Formula & Space group & Case & Functional & Result \\
\hline
LaIrZn & Pnma & (101) surface & PET-MAD & machine learning force field (MLFF) energy of nondissociative CH$_4$ adsorption at MLFF-relaxed geometries -0.38 eV \\
(001)-oriented La$_2$Sb surface & I4/mmm & - & PET-MAD & machine learning force field (MLFF) energy of nondissociative CH$_4$ adsorption at MLFF-relaxed geometries -0.31 eV; co-adsorption energy of neighbouring CH$_4$ fragments from a machine-learning interatomic potential at its own optimised geometries 0.71 eV \\
(111)-oriented Ta$_3$MoC$_4$ surface & Pm$\bar{3}$m & - & PET-MAD & machine learning force field (MLFF) energy of nondissociative CH$_4$ adsorption at MLFF-relaxed geometries -0.29 eV; co-adsorption energy of neighbouring CH$_4$ fragments from a machine-learning interatomic potential at its own optimised geometries -1.83 eV \\
(112)-oriented ThNi$_2$B$_2$C surface & I4/mmm & - & PET-MAD & machine learning force field (MLFF) energy of nondissociative CH$_4$ adsorption at MLFF-relaxed geometries -0.45 eV; co-adsorption energy of neighbouring CH$_4$ fragments from a machine-learning interatomic potential at its own optimised geometries 0.04 eV \\